First-principles data

crystal; space group; theory; result
orthorhombic NH4BH4; Pma2, #28; r2SCAN+rVV10 shifted to the HSE06 gap; "refractive index along the a axis at 589 nm 1.63; index of refraction along b at a wavelength of 589 nm 1.63; refractive index at 589 nm for light polarized along c 1.64"
trigonal thallium bismuth manganese chloride TlBiMnCl6; P-31c, #163; r2SCAN+U+rVV10 shifted to the HSE06 gap; "n_o(589 nm) 2.03; refractive index at 589 nm for light polarized along c 1.99"